Crystal & Symmetry & System & Theory & Remark & Result \\
\hline
tetragonal ScTi3P2 & I4mm & - & LAK & - & near-Fermi-level density of states (DOS, window half-width ≈ 0.4 eV) 0.701 states/eV per atom \\
L12 TiPd3 & - & - & PBEsol & doubtful: the average over energy may be far from the value at the Fermi level itself, and can even change the other way & near-Fermi-level density of states (DOS, window half-width ≈ 0.4 eV) 0.870 states/eV per atom \\
BaCa2Zn2CdIn & R3m & 1 + 1 superlattice & HSEsol & - & near-Fermi-level density of states (DOS, window half-width ≈ 0.4 eV) 0.522 states/eV per atom \\
cubic Sc3ZnN & Pm-3m & - & LDA & - & near-Fermi-level density of states (DOS, window half-width ≈ 0.4 eV) 0.914 states/eV per atom \\
trigonal VMo2 & P-3m1 & - & HISS+SOC & - & near-Fermi-level density of states (DOS, window half-width ≈ 0.4 eV) 0.417 states/eV per atom \\
Zr2CuAsP & P3m1 & 2 + 2 superlattice & PBEsol & - & near-Fermi-level density of states (DOS, window half-width ≈ 0.4 eV) 0.455 states/eV per atom; GH 55.63 GPa; E_Hill 147.7 GPa; highest phonon frequency at q = 0 for the cell used in the calculation 384.0 cm⁻¹; ν (Hill average) 0.327; polycrystalline longitudinal sound velocity 5.580 km/s \\
ZnPbBi2 & P4/mmm & - & PBEsol & - & near-Fermi-level density of states (DOS, window half-width ≈ 0.4 eV) 0.529 states/eV per atom \\
orthorhombic Mn2Pd4SiGe & Amm2 & 1/1 superlattice & r2SCAN & - & near-Fermi-level density of states (DOS, window half-width ≈ 0.4 eV) 0.323 states/eV per atom; spin polarization near the Fermi level -8.52 %; largest local spin magnetic moment μ_spin 4.091 Bohr magnetons \\
hexagonal Sc2GaS & P6_3/mmc & - & LDA (VWN) & - & near-Fermi-level density of states (DOS, window half-width ≈ 0.4 eV) 0.558 states/eV per atom \\
IrCo3 & Imm2 & - & PBEsol & - & near-Fermi-level density of states (DOS, window half-width ≈ 0.4 eV) 1.170 states/eV per atom; spin polarization near the Fermi level -11.05 %; largest local spin magnetic moment μ_spin 1.658 Bohr magnetons \\
tetragonal MgZnSi & P4_2/mmc & 1/1 superlattice & PBEsol & - & near-Fermi-level density of states (DOS, window half-width ≈ 0.4 eV) 0.195 states/eV per atom; GH 34.25 GPa; E_Hill 87.44 GPa; ν (Hill average) 0.276; polycrystalline longitudinal sound velocity 5.639 km/s; isotropic aggregate VS 3.135 km/s \\
cubic YLa3O & Pm-3m & - & PBEsol & - & near-Fermi-level density of states (DOS, window half-width ≈ 0.4 eV) 0.977 states/eV per atom \\